Calculated properties

Ga4Se3S [Cm]; r²SCAN+D4; orientationally averaged effective hole mass (harmonic average) 0.360 m_e
Sr2CaPd3Sb4 [P-4m2, No. 115], V_Sb (q = 0) center (site 2 of 3), 30-atom host supercell, chemical potentials taken from the elemental phases; SOGGA11 (remark: doubtful: it includes the strain energy of another functional's geometry); defect formation enthalpy ΔH_f 1.04 eV